DFT results

We ran r²SCAN+rVV10 on Fe substituting for Si in Ba3SiO5 (I4/mcm) (1 in 4) and found that its substitution energy is 6.1 eV.
We ran PBEsol on a neutral Li vacancy (site 2 of 3) in Li3LaAt6 (C2) (30-atom cell) (remark: doubtful: the moment doesn't fit the electron count, so bands are partly filled on this k-mesh) and found that its net μ<sub>spin</sub> per cell is 0.617 Bohr magnetons and its maximum local spin moment is 0.081 Bohr magnetons.
When a thin (100)-oriented layer of AgNiO<sub>2</sub> (about 10 Å thick, orientation given in the ordered crystal's axes, with selenium in place of the outermost oxygen) is calculated with HSE06, the calculated electronic band gap is 0.0 eV.
We ran BEEF-vdW on CoAl3 (Cmcm) and found that its density of states N(E) averaged over approximately E<sub>F</sub> ± 0.4 eV is 0.315 states/eV per atom.